Simulation summary

We ran PBEsol on monoclinic FeSbSe (P2_1/c) (-2.4% isotropic strain within the (001) plane) (remark: doubtful) and found that its electron band mass is 0.76 m_e.

When monoclinic Ag2CuFr3P2 (C2/m) is calculated with HSE06, the electron band mass is 0.32 m_e.

We ran r²SCAN on trigonal Pb3SSnTe3 (P3m1) (remark: doubtful: this method may have relaxed the cell to another structure than the given one) and found that its electron band mass is 0.90 m_e.

We ran PBEsol on tetragonal AlKSe2 (I4/mcm) (+2.4% isotropic strain within the (001) plane) and found that its electron band mass is 0.22 m_e.

We ran r²SCAN on orthorhombic HfO4Zr (Pmmm) (remark: doubtful) and found that its electron band mass is 0.80 m_e.

When Na2HgSiS3Se (Cm) is calculated with r²SCAN, the electron band mass is 0.24 m_e.

We ran LDA on K2NiF4-type calcium orthogermanate (-0.75% isotropic strain within the (001) plane) and found that its electron band mass is 0.46 m_e.

When monoclinic Cd3Mg3S2Te4 (Pm) is calculated with r²SCAN, the electron band mass is 0.20 m_e.

We ran r²SCAN on monoclinic Ge8Mg3O20Sr (Pm) and found that its electron band mass is 0.32 m_e.

We ran PBEsol on tetragonal Bi2CsMg4Sb (P4/mmm) (remark: doubtful) and found that its electron band mass is 0.22 m_e.

When trigonal BaILaO6 (P312) is calculated with PBEsol, the electron band mass is 0.63 m_e.

We ran PBEsol on CaSnZn2O4 (Pmm2) and found that its electron band mass is 0.60 m_e.

We ran rev-vdW-DF2 on orthorhombic ClGaS (Amm2) and found that its electron band mass is 0.30 m_e.

We ran rVV10 on C4Se6 (P21/c) (remark: doubtful) and found that its electron band mass is 1.37 m_e.

We ran HSE06 on scheelite-type BaWO4 (I41/a) (remark: doubtful) and found that its electron band mass is 1.47 m_e.

When Rb3K2LiAs2 (R-3m) is calculated with WC, the electron band mass is 0.12 m_e.